formula  symmetry  method  remark  B0 [GPa]  experiment
CaInAsO  P63mc  DFT-PBEsol  -  60  -
CuHg2InTe4  Cm  DFT-PBEsol  -  44  -
RuPtAl2  P4/mmm  DFT-PBEsol  -  218  -
Na3LuF6  R3  DFT-PBEsol  -  41  -
Pd3CuIn2  P4/mmm  HSE12s  -  131  -
Pb6S2SeTe3  C2/m  PET-MAD-S 1.6 (machine-learned potential)  -  45  -
Rb2KPdCl6  I4/m  PET-MAD-S 1.6 (machine-learned potential)  -  21  -
Hf2TiIr9  P-3m1  DFT-r2SCAN  -  309  -
NbGe2  I4/mmm  DFT (LDA)  -  164  -
Cd2Hg2ZnS5  I-4m2  PBEsol0  -  69  -
BaRaCaWO6  F-43m  vdW-DF2  -  106  -
Li2TeI4Br2  C2  MACE-MPA-0+D3(BJ) (machine-learned potential)  -  11  -
ordered AuIn0.5Al1.5  P-4m2  MACE-MPA-0 (machine-learned potential)  -  85  -
BaMn2SbAs  I4mm  DFT-r2SCAN  not the ground state; doubtful: it relaxed to a cell whose proportions differ from the given one's by over 8%  39  -
KCa2TaO5  Immm  DFT-PBEsol  -  118  -
SnHf2SiO8  C2/m  PET-OMat-S (machine-learned potential)  -  204  -
W2Rh2CuAl3  P4mm  DFT-PBEsol  -  196  -
SrSi2  Pnma  PET-OMAD-S (machine-learned potential)  -  37  SrSi2 (SrSi2 type, P4332): bulk modulus 50.3 GPa
BaCaLa2Au  P4/mmm  DFT-PBEsol  -  32  -
LiSbTe2  R-3m  DFT-PBEsol  -  36  -
Ni2ZnSb  Fm-3m  BEEF-vdW  -  120  -
Y2Ir2In  Immm  DFT-PBEsol  -  125  -
SnGeSi4  Cm  PET-OMat-S (machine-learned potential)  -  71  -
NaRhTe2  R-3m  HISS  -  48  -